Simulation summary

Fm-3m NaF(100) on R-3m NaRhO2(10-14); r²SCAN+rVV10; W_sep: 1.26 J m⁻²; minimum distance across the interface d_min: 2.22 Å; interfacial dipole: -1.31 eV
Ta2Se3(10-1) on a SrO(100) substrate; r²SCAN+rVV10 (remark: this method failed a lab check: work of separation); W_sep: 0.408 J m⁻²
Pt(110) on a SiGe(110) substrate; r²SCAN+rVV10 (remark: this method failed a lab check: work of separation); W_sep: 5.07 J m⁻²
Y3Ge4(001) on an AlN(11-20) substrate; r²SCAN+rVV10 (remark: this method failed a lab check: work of separation); W_sep: 1.69 J m⁻²
NaCl(110) on a LaFeO3(100) substrate; r²SCAN+rVV10; W_sep: 0.886 J m⁻²; minimum distance across the interface d_min: 2.38 Å; interfacial dipole: -0.0282 eV
TiN(100) on a Li2ZrF6(10-10) substrate; r²SCAN+rVV10 (remark: this method failed a lab check: work of separation); W_sep: 0.481 J m⁻²
Fd-3m Ge(110) on Pbam PbZrO3(001); r²SCAN+rVV10; W_sep: 0.853 J m⁻²; minimum distance across the interface d_min: 1.88 Å; interfacial dipole: 1.62 eV
Fm-3m BaF2(111) on R3m MoS2(0001); r²SCAN+rVV10; W_sep: 0.266 J m⁻²; minimum distance across the interface d_min: 2.92 Å; interfacial dipole: 0.132 eV
Fm-3m Au(100) on I-42m Cu2ZnSiTe4(001); r²SCAN+rVV10 (remark: this method failed a lab check: work of separation); W_sep: 1.21 J m⁻²
c-BN(111)A on a B(10-11) substrate, fit 4; r²SCAN+rVV10; W_sep: 4.46 J m⁻²; minimum distance across the interface d_min: 1.41 Å; interfacial dipole: 2.26 eV
Fm-3m SrF2(110) on I-42d AgAlS2(101); r²SCAN+rVV10; W_sep: 0.663 J m⁻²; minimum distance across the interface d_min: 1.74 Å; interfacial dipole: -1.68 eV
CdCl2(0001) on a Na2Te(111) substrate; r²SCAN+rVV10; W_sep: 0.174 J m⁻²; minimum distance across the interface d_min: 3.00 Å; interfacial dipole: -0.00435 eV
Ar(100) on a Cd2GeAs4(001) substrate; r²SCAN+rVV10; W_sep: 0.111 J m⁻²; minimum distance across the interface d_min: 3.81 Å; interfacial dipole: -0.223 eV
Ni(100) on a Nb2Se3(10-1) substrate, fit 2; r²SCAN+rVV10; W_sep: 1.79 J m⁻²; minimum distance across the interface d_min: 2.32 Å; contact potential difference Φ(film) − Φ(substrate): 0.281 eV
CaF2(111) on a La2SiO5(010) substrate; r²SCAN+rVV10; W_sep: 0.673 J m⁻²; minimum distance across the interface d_min: 2.19 Å; interfacial dipole: -0.0400 eV
BaTe(100) on a Sr4P2O(001) substrate, fit 2; r²SCAN+rVV10; W_sep: 0.394 J m⁻²; minimum distance across the interface d_min: 3.34 Å; interfacial dipole: 0.0165 eV